Simulation summary

Crystal; Space group; System; Method; Remark; Result
V6Cr5Tl; Immm; -; hybrid DFT (HSE06); doubtful: the average over energy may be far from the value at the Fermi level itself, and can even change the other way; average DOS within approximately ±0.4 eV of the Fermi level 0.549 states/eV per atom
C₆H₁₂AgN₂O₈; P-1; -1.2% biaxial strain in the (001) plane; HSE06+D3(BJ); -; average DOS within approximately ±0.4 eV of the Fermi level 0.096 states/eV per atom
TiVSn₂S₈; P2/m; -; rev-vdW-DF2; -; "average DOS within approximately ±0.4 eV of the Fermi level 0.395 states/eV per atom; spin polarization near E_F 31.80 %; max. atomic spin moment m_s 0.669 Bohr magnetons"
LaRh₂Si₂; I4/mmm; on the lattice of URh2Si2; hybrid DFT (HSE06); -; average DOS within approximately ±0.4 eV of the Fermi level 0.337 states/eV per atom
NbSn₄S₈Se₂; P3m1; +1.5% shear strain between [11-20] and [0001]; r²SCAN+rVV10; -; "average DOS within approximately ±0.4 eV of the Fermi level 0.153 states/eV per atom; energy relative to the unstrained structure 0.171 meV atom⁻¹; shearing stress 0.155 GPa"
Mg₂In₃MnS₈; R-3m; -; MS2; -; "average DOS within approximately ±0.4 eV of the Fermi level 0.145 states/eV per atom; spin polarization near E_F 99.97 %; max. atomic spin moment m_s 3.783 Bohr magnetons"
Ga₂Al₄N₃As₃; P3m1; -; DFT (r2SCAN); -; average DOS within approximately ±0.4 eV of the Fermi level 0.061 states/eV per atom
NbPt₃S₈; P-3m1; +3.6% biaxial strain in the (0001) plane; v2-sregTM; -; average DOS within approximately ±0.4 eV of the Fermi level 0.252 states/eV per atom